Calculated properties

At the RPBE//r2SCAN+rVV10 level, the etch step (*O)3Si(CH3) + HF(g) + NH3(g) → (*O)3SiF + CH4(g) + NH3(g) (HF replacing CH3, with NH3 as the proton's relay) on a-SiO₂ with 4.1 Si-CH₃ groups/nm² (initial d(Si-O) = 1.62, 1.64, 1.67 Å and d(Si-C) = 1.85 Å at the reacting Si, 1.85 Å bond broken, cell area 1.45 nm²) (remark: not checked against measurements; one patch of a glass that a learned potential made; one site of one small amorphous model) shows a co-adsorption energy of the two reactant molecules (negative if bound) of -0.55 eV.